DFT results

formula	space group	system	theory	remark	result
Li16Ta2N8O	R-3	+0.75% biaxial strain in the (0001) plane	DFT (PBE)	-	electron effective mass m* 0.80 mₑ
LaYO3	P3m1	-3.6% biaxial strain in the (11-20) plane	DFT (PBE)	-	unit cell dimension a 3.748 Å; length of lattice vector c 5.829 Å; calculated density 6.236 g/cm3; average nearest-neighbor distance 2.294 Å; shortest Y nearest-neighbour distance 2.195 Å; first-shell Y bond distance (max.) 2.252 Å
W6CdSiSe6	P-6	-	DFT-LDA	doubtful: it includes the strain energy of another functional's geometry	formation energy per atom -0.04 eV per atom
CuPt-ordered In0.5Ga0.5P	-	-	DFT (PBEsol)	-	unit cell dimension a 3.998 Å; length of lattice vector c 19.68 Å; calculated density 4.507 g/cm3; average nearest-neighbor distance 2.402 Å; shortest P nearest-neighbour distance 2.347 Å; first-shell P bond distance (max.) 2.542 Å